compound & case & theory & remark & zero-point correction to the co-adsorption energy of both molecules before reaction [eV] \\
\hline
β-Si$_3$N$_4$(0001) surface with 6.0 NH$_2$ groups and 6.0 NH groups per nm² & etch step (*N)SnF3 + HF(g) + H2O(g) → *NH + H2O(g) + SnF4(g) (HF breaking the last Sn-N back bond, with H2O as the proton's relay; once the site has reacted with 2 HF; Sn in place of the reacting Si atom; the site also has a dative bond to *NH; the site also has a dative bond to *NH2), 1.50 nm² cell & r²SCAN+rVV10 & a proton is already shared or passed in the adsorbed state & 0.15 \\